First-principles data

GGA-PBEsol run on Ba3RhC3N3 [P63/m] finished: average electron effective mass = 0.73 mₑ